Simulation summary

At the ωB97M-V//ωB97X-D3(BJ) level, the gas-phase ion-pair formation e⁻ + TeCl(OSiMe3) → Te(OSiMe3)⁺ + Cl⁻ + e⁻ (remark: not checked against measurements) shows a thermochemical threshold at 0 K of 7.03 eV. At the rev-vdW-DF2 level, the reaction N2H4* → 2 NH2* on Ru(0001) precovered with 2.9 tmm per nm² (1.02 nm² cell, tmm: trimethylenemethane) (remark: not checked against measurements) shows a reaction energy at infinite separation of the adsorbed species of -1.73 eV. At the r2SCAN + T-matrix level, As on B's site in zinc-blende BP (F-43m) (neutral) (remark: not checked against measurements; rough, as its electronic state depends on the k-points) shows a f_res,min from the phonon scattering phase shifts, sharp or broad resonance of 3.5 THz. At the PBEsol ΔSCF on r2SCAN+rVV10 geometries level, a surface O atom (bonded to 3 La, and to Si of the adsorbate; 0.5 Å above the adsorbate-free surface's top heavy atom) beside reacted SiH2I2 (split into H2ISi (on La and O) and I (on La)) on bare hexagonal La2O3(0001) (coverage 0.83 per nm²) (remark: its lab check passed, but had no case like this; other products may be lower; a little less sure, as it converged slowly) shows an O 1s core-level binding energy (CLBE, from the surface's pre-adsorption vacuum level, aligned to one measured peak) of 535.66 eV. At the RPBE//rev-vdW-DF2 level, the reaction MoO2I2* → MoO2I* + I* on Mo(111) (remark: a bond is so stretched that an adsorbate may be little more than its pieces; it probably has a faster way to split) shows a reaction barrier measured from the adsorbed reactant of 0.50 eV. At the LC-ωPBE-D3(BJ)/SMD//B3LYP-D4 level, the aqueous cleavage of the Mo-O bond of MoO2(OH)-OMoO2OH (a cluster model of MoO3) by HF (6 further explicit waters, etchant at 1 mol/L, a path on which the metal first binds the new group) (remark: this method missed its lab check; the metal has fewer neighbors than in many solids, so may react far more easily than its film; the metal may hold too few waters; ωB97M-V's barriers on metals are below measured ones; forms with a further bridge, which can be much lower, were left out) shows an overall free-energy barrier ΔG‡ (25 °C, largest climb from the reactants or any earlier minimum) of 48.9 kJ/mol and a base-10 logarithm of the per-bond Eyring rate in s⁻¹ at 25 °C and an etchant concentration of 1 mol L⁻¹ of 4.2. At the optB88-vdW//rev-vdW-DF2 level, the reaction Ru(Me-amd)2(CO)2* → Ru(Me-amd)2(CO)* + CO* on Al-terminated RuAl(100) precovered with 4.3 C2H5 per nm² (1.61 nm² cell, Me-amd: N,N'-dimethylacetamidinate) (remark: the same calculation in rev-vdW-DF2 missed its lab check on clean surfaces' barriers; it binds differently on the clean surface) shows a difference in gas-referenced transition-state energy between the covered and clean surfaces (covered − clean) of 2.23 eV. At the r²SCAN level, an O atom (bonded to 4 Zn; 3.97 Å from the defect) at an O vacancy with one H 2.7 Å away (charge -1; as H on metal; the missing O was bonded to 2 In and 2 Zn; the metals nearest to the vacant site are In at 1.7 Å, Zn at 1.9 Å, In at 2.0 Å, Zn at 2.7 Å and Ga at 3.6 Å) in amorphous In-Ga-Zn oxide (In:Ga:Zn = 5:1:6) (remark: not checked against measurements; a learned potential made the glass; it may ionize in a larger cell; metals trap two of the electrons, and in HSE06 such forms are almost never as stable as charge +1; without the cell's charged background, about 0.2 eV higher per unit of positive charge; with the core hole its sign may differ) shows an initial-state ΔBE(O 1s) vs. the O mean in the defect-free film of 0.65 eV and an O 1s binding energy shift without final-state effects, relative to the same atom in the absence of the defect of 0.00 eV. At the r2SCAN+rVV10 level, the reaction Hf-O + H2S → Hf-SH + H-O of one molecule with one Hf-O bond in a-HfSiO4 (at one 2.09 Å bond picked for a low transition state, with the attacked Hf bonded to 6 O, and the leaving O to 3 Hf at angles of 97° and 151° to the bond, at the transition state) (remark: a learned potential made the glass; other bonds change too; the attacked bond doesn't fully break) shows a magnitude of the imaginary frequency with all other glass atoms fixed of 673 cm-1, a leaving-group distance d(Hf–O_lg) at the attacked Hf of 2.19 Å, a d(Hf–S) between the attacked atom and the S from the molecule of 2.76 Å, a distance between the attacking molecule's sulfur and the transferring hydrogen of 1.61 Å and an interatomic distance between the departing O and the migrating H of 1.25 Å. According to r²SCAN, Cl on O's site next to Ga on Zr's site in monoclinic ZrO2 (P21/c) (charge -2, on the O site with 3 Zr at 2.05 to 2.16 Å, atom: Zr with 6 O at 2.10 to 2.30 Å, 1 Ga at 2.87 Å and 1 Cl at 2.88 Å, 2.1 Å from the defect) has a ground-state q_Bader(Zr) of 2.54 e and a Zr Bader charge variation ΔQ with respect to the perfect lattice of -0.13 e. At the PBE0-D3(BJ) on r2SCAN+rVV10 geometries level, the reaction Zn-O + NH3 → Zn-NH2 + H-O of one molecule with one Zn-O bond in a-InGaZnO4 (at one 1.97 Å bond picked as typical, with the attacked Zn bonded to 5 O, and the leaving O to 1 Ga, 1 Zn and 1 In at angles of 99° and 126° to the bond) (remark: barely checked against measurements; a learned potential made the glass; other bonds change too; probably about 0.2 eV too low, to judge by coupled cluster on molecules; the search is unsure in glasses with a metal; includes the molecule's move from another atom, where it may react more easily; the attacked bond doesn't fully break) shows a barrier height from the molecule's lowest-energy configuration adjacent to the bond of 1.19 eV. At the r²SCAN level, ZnTe (F-43m) with 6.25% of the Zn atoms replaced by Na (1.1×10²¹ cm⁻³) (periodic array of neutral dopants, at the undoped r2SCAN+rVV10 lattice, no spin-orbit coupling) (remark: not checked against measurements) shows a band velocity at the Fermi surface normalized to the undoped band's (corrected for the dopant array's band folding) of 0.85, a Fermi-surface spectral weight of the unfolded band of 79 %, a Na contribution to the band at the Fermi level of 0.3 % and a contribution of the replaced host atom to the band at the Fermi surface before doping of 1.1 %. At the GGA-PBEsol level, the band of the scissor of NH2 bonded to Ge (one mode per cell) at the reacting site after the step NH3(g) → NH2* + H* (at the two atoms of one dimer (bare Ge and bare Ge)) on H/Si(001)-(2×1) (fully covered apart from the reacting sites) (2.4 nm² cell) (remark: not checked against measurements; the product may have lower forms) shows a per-cell infrared absorption intensity for light polarized normal to the surface of 3.0 km/mol. According to RPBE//rev-vdW-DF2, SiH3SiH2 adsorbed on Ni-terminated δ-Ni2Si(100) (axes b < a < c) precovered with 22.9 Ni per nm² (1.05 nm² cell) (remark: the same calculation in rev-vdW-DF2 missed its lab check on clean surfaces; a pose with a barely broken bond is lower; an adsorbed state may be short-lived; a bond is so stretched that an adsorbate may be little more than its pieces) has a change in E_ads with respect to the pristine surface (positive = less strongly bound) of -0.03 eV. According to GGA-PBEsol, randomly distributed W_Rh substitutional defects in RhAl (#221) (6.1 per 100 lattice sites, or 12% of the Rh sites) has a typical W–W nearest-neighbor distance of 3.15 Å, a typical separation of W from its nearest Rh neighbour of 3.00 Å, a typical separation of W from its nearest Al neighbour of 2.59 Å, a typical Rh–Rh nearest-neighbor distance of 2.96 Å, a typical separation of Rh from its nearest Al neighbour of 2.55 Å and a typical Al–Al nearest-neighbor distance of 2.96 Å. According to r2SCAN+rVV10, a V_O–NH complex near the a-HfO2/monolayer WSe2 interface (2.0 Å into the amorphous HfO2 from interface 1) (remark: one site in one model; not checked against measurements) has a binding energy of NH at the defect relative to a free NH radical (positive if bound), same charge 0 before and after of 7.50 eV.